| Crystal | Space group | System | Functional | Result |
|---|---|---|---|---|
| Sc4In3N7 | R-3m | -2% biaxial strain in the (0001) plane | GGA-PBE | energy relative to the unstrained cell 13.77 meV/atom; mean in-plane stress, positive in tension -9.155 GPa |
| B2 RbI | - | (001) plane strained biaxially by +2%, remaining dimensions unchanged | r²SCAN | energy relative to the unstrained cell 3.088 meV/atom; mean in-plane stress, positive in tension 0.641 GPa |
| rhombohedral CdHgSeTe | R3m | under uniaxial strain of +0.5% in the [0001] direction | LDA | energy relative to the unstrained cell 0.140 meV/atom; uniaxial stress, positive in tension 0.293 GPa |
| ordered Hf<sub>0.8</sub>Ti<sub>0.2</sub>Se<sub>2</sub> | - | 2D sheet, in-plane ε<sub>xx</sub> = ε<sub>yy</sub> = +2% | PET-OMAD-S (machine-learned potential) | energy relative to the unstrained cell 6.487 meV/atom; mean in-plane stress, positive in tension 1.301 N/m |
| orthorhombic ordered PbSe<sub>0.5</sub>Te<sub>0.5</sub> | Pmc2<sub>1</sub> | (100) plane strained biaxially by +3%, remaining dimensions unchanged | MACE-MPA-0 (machine-learned potential) | energy relative to the unstrained cell 9.972 meV/atom; mean in-plane stress, positive in tension 1.432 GPa |
| orthorhombic HfVRe | Imma | [001]–[100] shear strain: +1.5% | PET-MAD-S 1.6 (machine-learned potential) | energy relative to the unstrained cell 0.686 meV/atom; shear stress 0.923 GPa |
| wurtzite GaSb | - | under uniaxial strain of -1% in the [11-20] direction | SevenNet-0 (machine-learned potential) | energy relative to the unstrained cell 0.425 meV/atom; uniaxial stress, positive in tension -0.450 GPa |
| monoclinic Ag<sub>3</sub>In<sub>4</sub>Sn | Pm | under uniaxial strain of +1% in the [001] direction | MACE-MPA-0 (machine-learned potential) | energy relative to the unstrained cell 0.133 meV/atom; uniaxial stress, positive in tension 0.183 GPa |
| tetragonal LaAlO<sub>3</sub> | I4/mcm | under uniaxial strain of +1% in the [001] direction | GGA-PBE | energy relative to the unstrained cell 0.835 meV/atom; uniaxial stress, positive in tension 2.426 GPa |
| AuBr | - | 2D sheet, uniaxial strain of +3% in the sheet plane, transverse to the shortest primitive vector | PET-MAD-S 1.6 (machine-learned potential) | energy relative to the unstrained cell 0.978 meV/atom; uniaxial stress, positive in tension 0.170 N/m |
| Na2TaBiO6 | P4/mmm | +2% uniaxial strain along [100] | GGA-PBEsol | energy relative to the unstrained cell 5.480 meV/atom; uniaxial stress, positive in tension 6.042 GPa |
| trigonal ordered Cd<sub>0.5</sub>Zn<sub>0.5</sub>O | P3m1 | under uniaxial strain of -1% in the [0001] direction | SevenNet-l3i5 (machine-learned potential) | energy relative to the unstrained cell 0.483 meV/atom; uniaxial stress, positive in tension -1.029 GPa |
| HfPtSe4 | C2/m | -1.5% biaxial strain in the (100) plane, other dimensions held | r2SCAN+D3(BJ) | energy relative to the unstrained cell 4.897 meV/atom; mean in-plane stress, positive in tension -2.164 GPa |
| tetragonal ordered Cd<sub>0.2</sub>Zn<sub>0.8</sub>Te | I-4m2 | (001) biaxial strain, ε = +0.5% | LDA | energy relative to the unstrained cell 0.271 meV/atom; mean in-plane stress, positive in tension 0.294 GPa |
| orthorhombic ordered Si<sub>0.375</sub>Ge<sub>0.625</sub> | Pmm2 | (100) biaxial strain, ε = -0.75% | GGA-PBEsol | energy relative to the unstrained cell 1.383 meV/atom; mean in-plane stress, positive in tension -1.350 GPa |
| rhombohedral ordered NiGe<sub>0.25</sub>Si<sub>0.75</sub> | R3 | +2.4% strain along the [1-100] axis, no transverse cell relaxation | MACE-MPA-0 (machine-learned potential) | energy relative to the unstrained cell 5.005 meV/atom; uniaxial stress, positive in tension 5.473 GPa |
| rhombohedral ordered Sn<sub>0.5</sub>Ge<sub>0.5</sub>Se | R-3m | [11-20]–[1-100] shear strain: +1.8% | rev-vdW-DF2 | energy relative to the unstrained cell 0.953 meV/atom; shear stress 0.659 GPa |
| orthorhombic TiTaRe<sub>2</sub> | Pmmm | (010) biaxial strain, ε = -1% | PET-OMAD-S (machine-learned potential) | energy relative to the unstrained cell 3.294 meV/atom; mean in-plane stress, positive in tension -3.454 GPa |
| Pb2SSe | R-3m | -1% uniaxial strain along [1-100] | LDA | energy relative to the unstrained cell 0.545 meV/atom; uniaxial stress, positive in tension -0.616 GPa |
| Mg3Se2Te | P3m1 | -1.5% biaxial strain in the (0001) plane | PET-OMat-S (machine-learned potential) | energy relative to the unstrained cell 2.971 meV/atom; mean in-plane stress, positive in tension -1.085 GPa |
| 2H-WSe<sub>2</sub> | - | (0001) biaxial strain, ε = -3% | GFN1-xTB (tight binding) | energy relative to the unstrained cell 22.74 meV/atom; mean in-plane stress, positive in tension -6.797 GPa |
| Zn3SSeTe | #156 | -1.5% biaxial strain in the (11-20) plane | Stillinger-Weber (force field) | energy relative to the unstrained cell 4.850 meV/atom; mean in-plane stress, positive in tension -2.199 GPa |
| rhombohedral MgBi<sub>2</sub>TiO<sub>6</sub> | R-3 | (0001) plane strained biaxially by +3%, remaining dimensions unchanged | vdW-DF | energy relative to the unstrained cell 18.31 meV/atom; mean in-plane stress, positive in tension 6.876 GPa |
| wurtzite InAs | - | (11-20) plane strained biaxially by +2.4%, remaining dimensions unchanged | LDA | energy relative to the unstrained cell 12.88 meV/atom; mean in-plane stress, positive in tension 3.030 GPa |